Computed values

* gaseous HfH(NMe2)3, name: tris(dimethylamido)hydridohafnium: ωB97M-V//ωB97X-D3(BJ) change in cation energy upon geometry optimization from the neutral structure -0.67 eV
* polar o-ZrO₂ co-doped on the cation sublattice with La (12.5%) and Ta (12.5%), zero pressure, single Zr₂₄La₄Ta₄O₆₄ SQS realization, uniform (no nucleation or domain walls) switching through the tetragonal phase: HSE06 on r2SCAN+rVV10 geometries (remark: not checked against measurements; the polar phase is strongly distorted) polarization reversal barrier 25.9 meV per formula unit
* bare MgO(100) surface, ligand transfer O* + Hhfac → O-H* + hfac*, which hands hfac to a top Mg atom (originally bonded to 5 O), surface unit cell of 1.41 nm²: HSE06-D3(BJ)//r2SCAN+rVV10 (remark: not checked against measurements) ΔE from the separated reactants to the product -2.12 eV
* gas-phase dissociation W(vinyl)Cl5 → WCl5 + C2H3: ωB97M-V//ωB97X-D3(BJ) (remark: not checked against measurements) dissociation energy at 0 K 1.23 eV